{"formula": "PbIn2SnO6", "sg": "R-3", "case": "pressurized to 6 GPa", "xc": "HSE06", "mean atomic volume [Å3/atom]": 14.9}
{"formula": "MgCdZn4Te6", "sg": "Cm", "xc": "vdW-DF-C09", "computed lowest direct bandgap [eV]": 1.299}
{"formula": "Mg4La2NdAg4", "sg": "Immm", "xc": "PBEsol", "remark": "doubtful: the run may have ended in a false, metastable or unconverged electronic or spin state", "density of states within about 0.4 eV of the Fermi energy [states/eV per atom]": 1.583, "spin polarisation in the vicinity of the Fermi level [%]": 52.98}
{"formula": "Ca2MnRh3", "sg": "R-3m", "xc": "r2SCAN", "remark": "doubtful: it includes the strain energy of another functional's geometry", "E_f [eV per atom]": -0.44}
{"formula": "TiSHBr", "sg": "R3m", "xc": "HSE06+D3", "mean atomic volume [Å3/atom]": 15.6}
{"formula": "AgAuSn", "sg": "F-43m", "xc": "WC", "computed band gap [eV]": 0.00}
{"formula": "CaCrH6", "sg": "R-3", "xc": "LDA", "density of states within about 0.2 eV of the Fermi energy [states/eV per atom]": 0.164, "spin polarisation in the vicinity of the Fermi level [%]": 14.47, "largest local spin magnetic moment μ_spin [μB]": 2.413}
{"formula": "RaCr2Bi2", "sg": "I4/mmm", "case": "pressurized to 2 GPa", "xc": "TPSS", "density of states within about 0.2 eV of the Fermi energy [states/eV per atom]": 0.554, "largest local spin magnetic moment μ_spin [μB]": 3.711}
{"formula": "Ba3ZrHf2O9", "sg": "P4/mmm", "case": "pressurized to 3 GPa", "xc": "PBEsol", "computed lowest direct bandgap [eV]": 3.494}
{"formula": "Hf2ZrTiO8", "sg": "C2/m", "case": "biaxially strained by +1.5% in the (001) plane", "xc": "HSE06", "electron effective mass [m_e]": 1.07}
{"formula": "Sr2GeO4", "sg": "Fddd", "case": "+1.6% [100] uniaxial strain", "xc": "LDA", "computed lowest direct bandgap [eV]": 3.469}
{"formula": "WCo4Pt", "sg": "F-43m", "xc": "PBEsol", "mean atomic volume [Å3/atom]": 11.6}
{"formula": "TiFe4Zn", "sg": "F-43m", "case": "biaxially strained by -0.8% in the (110) plane", "xc": "PET-OMat-S (machine-learned potential)", "strain energy [meV/atom]": 1.594, "⟨σ_∥⟩ (tension positive) [GPa]": -2.574}
{"formula": "GaAl2Te3", "sg": "C2/m", "xc": "r2SCAN-L", "computed lowest direct bandgap [eV]": 1.733}
{"formula": "Y5AgSe8", "sg": "I-4", "case": "+3.38% shear strain between [001] and [100]", "xc": "LDA", "computed lowest direct bandgap [eV]": 1.691}
{"formula": "Na2AlF5", "sg": "Immm", "xc": "PBEsol", "θ_D from the mean sound velocity [K]": 473.3}